Simulation summary

- cubic AlAs(110) on orthorhombic ScAlN<sub>2</sub>(010) [wurtzite (10-10)], lattice match 2: r2SCAN+rVV10 work per unit area to separate the interface into two free surfaces 1.48 J/m2, shortest interatomic distance across the interface 1.87 Å, interfacial dipole energy 2.76 eV
- Ba2TiSnO6 in Fm-3m: r2SCAN meta-GGA ρ 6.66 g/cc, formation energy with respect to competing phases -2 meV/atom, cohesive energy per atom 5.84 eV/atom
- tetragonal W<sub>2</sub>B(101) on tetragonal Mo<sub>2</sub>B(101), lattice match 2: r2SCAN+rVV10 work per unit area to separate the interface into two free surfaces 7.46 J/m2, shortest interatomic distance across the interface 2.39 Å, contact potential difference 0.341 eV
- GaAs<sub>0.875</sub>Sb<sub>0.125</sub>/Al<sub>0.5</sub>Ga<sub>0.5</sub>As<sub>0.75</sub>Sb<sub>0.25</sub> grown on GaAs(001): HSE06 + spin-orbit coupling conduction band offset of the second layer with respect to the first layer 0.323 eV, valence band offset of the first layer with respect to the second layer 0.0650 eV, calculated band gap of the first layer 1.06 eV, calculated band gap of the second layer 1.44 eV